When tetragonal GaGeRu₂ (space group P4/mmm) is calculated with r2SCAN, the G is 88 GPa and the Young's modulus is 235 GPa.
We ran r2SCAN on orthorhombic B₂Fe₂Ga (space group Cmmm) and found that its G is 110 GPa and its Young's modulus is 284 GPa.
When WB6O12 (space group R-3) is calculated with PBEsol, the G is 22 GPa and the Young's modulus is 55 GPa.
When tetragonal H₃LiNi₂ (space group I4/mmm) is calculated with r2SCAN, the G is 68 GPa and the Young's modulus is 173 GPa.
When trigonal O₁₈Sr₁₁Ta₃ (space group P3̄) is calculated with r2SCAN, the G is 50 GPa and the Young's modulus is 129 GPa.
When monoclinic BaO₄Sr (space group C2/m) is calculated with r2SCAN, the G is 26 GPa and the Young's modulus is 67 GPa.
We ran r2SCAN on monoclinic Ge₂Ni₂P (space group P2₁/m) and found that its G is 63 GPa and its Young's modulus is 163 GPa.
When rhombohedral C₄TiW₃ (space group R3m) is calculated with r2SCAN, the G is 264 GPa and the Young's modulus is 638 GPa.
When MgSc3Rh4Te4 (space group P-43m) is calculated with r²SCAN+rVV10, the G is 49 GPa and the Young's modulus is 130 GPa.
We ran r2SCAN on orthorhombic N₃Ti₂V (space group Pnma) and found that its G is 198 GPa and its Young's modulus is 482 GPa.
We ran r²SCAN+rVV10 on rhombohedral B₃MgSc (space group R3̄m) and found that its G is 93 GPa and its Young's modulus is 228 GPa.
When tetragonal Bi₁₂CaSr₃ (space group P4/mmm) is calculated with r²SCAN+rVV10, the G is 12 GPa and the Young's modulus is 34 GPa.
When BiIrS3 (space group Pnma) is calculated with r²SCAN+rVV10, the G is 42 GPa and the Young's modulus is 104 GPa.
We ran r²SCAN+rVV10 on tetragonal OsSiSr (space group P4/nmm) and found that its G is 31 GPa and its Young's modulus is 71 GPa.
We ran r2SCAN on cubic AuNaPd₆ (space group Fm3̄m) and found that its G is 47 GPa and its Young's modulus is 126 GPa.
We ran r²SCAN+rVV10 on La4Te3 (space group I-43d) and found that its G is 34 GPa and its Young's modulus is 87 GPa.